| Compound | Symmetry | Case | Method | Remark | Result |
|---|---|---|---|---|---|
| alpha-Al2O3 | R-3c | C on O's site next to La on Al's site, charge -1, spin 1/2, about C1 symmetry, nucleus: O with 4 Al at 1.84 to 2.04 Å, 2.68 Å from the atom with the most spin | PBEsol on HSE06 geometries | - | ¹⁷O isotropic hyperfine coupling constant -21.4 MHz; anisotropic ¹⁷O hyperfine coupling constant b (A∥ = a + 2b) -6.66 MHz; e²qQ/h for ¹⁷O 2.52 MHz; integrated spin magnetization in the atom's Voronoi volume 0.045 electrons |
| m-hafnium oxide | - | tin at the hafnium position paired with copper in an interstitial position, charge +2, spin 1/2, about C1 symmetry, nucleus: O with 1 Cu at 1.90 Å and 3 Hf at 2.13 to 2.20 Å, 1.9 Å from the atom with the most spin | HSE06 | - | ¹⁷O isotropic hyperfine coupling constant -31.9 MHz; anisotropic ¹⁷O hyperfine coupling constant b (A∥ = a + 2b) -16.1 MHz; e²qQ/h for ¹⁷O -3.23 MHz; quadrupolar asymmetry parameter ηQ 0.49; integrated spin magnetization in the atom's Voronoi volume 0.087 electrons; PAW-sphere s spin population of the atom 0.004 electrons |
| β-gallium oxide | C2/m | lithium at the gallium position paired with tin at the gallium position, charge +1, spin 1, on the Ga site with 4 O at a mean 1.84 Å and the Ga site with 6 O at a mean 2.00 Å, about Cs symmetry, nucleus: O with 2 Ga at 1.89 to 2.01 Å and 1 Li at 1.93 Å, with the most spin, mean of 2 alike | PBEsol on HSE06 geometries | - | ¹⁷O isotropic hyperfine coupling constant -15.4 MHz; anisotropic ¹⁷O hyperfine coupling constant b (A∥ = a + 2b) -47.2 MHz; e²qQ/h for ¹⁷O -7.76 MHz; integrated spin magnetization in the atom's Voronoi volume 0.624 electrons |
| baddeleyite (zirconia) | - | fluorine at the oxygen position paired with fluorine in an interstitial position, charge -1, spin 1/2, on the O site with 3 Zr at a mean 2.09 Å, about C1 symmetry, nucleus: O with 4 Zr at 2.13 to 2.30 Å, 2.3 Å from the atom with the most spin | HSE06 | - | ¹⁷O isotropic hyperfine coupling constant -1.33 MHz; anisotropic ¹⁷O hyperfine coupling constant b (A∥ = a + 2b) -3.26 MHz; e²qQ/h for ¹⁷O -0.97 MHz; quadrupolar asymmetry parameter ηQ 0.24; integrated spin magnetization in the atom's Voronoi volume 0.035 electrons; Np↑ − Np↓ in the atom's PAW sphere 0.008 electrons |
| cubic Y2O3 | Ia-3 | Ti on Y's site, charge +2, spin 1/2, on the Y site with 6 O at a mean 2.28 Å, about C1 symmetry, nucleus: O with 3 Y at 2.25 to 2.36 Å, with the most spin | r²SCAN on HSE06 geometries | in a test radical the isotropic part was over 25% off the all-electron value | ¹⁷O isotropic hyperfine coupling constant -83.4 MHz; anisotropic ¹⁷O hyperfine coupling constant b (A∥ = a + 2b) -108 MHz |
| ordered Hf0.5Zr0.5O2 | Pc | fluorine at the oxygen position paired with fluorine at the oxygen position, polar orthorhombic phase, Hf and Zr in alternate (001) planes, charge -1, spin 1/2, on the O site with 1 Hf and 2 Zr at a mean 2.11 Å and the O site with 1 Hf and 2 Zr at a mean 2.11 Å, about C1 symmetry, nucleus: O with 2 Hf at 2.12 to 2.23 Å and 2 Zr at 2.12 to 2.26 Å, 3.85 Å from the atom with the most spin | r²SCAN on HSE06 geometries | this charge is never the stable one; in a test radical the isotropic part was over 25% off the all-electron value | ¹⁷O isotropic hyperfine coupling constant -12.9 MHz; anisotropic ¹⁷O hyperfine coupling constant b (A∥ = a + 2b) -4.24 MHz |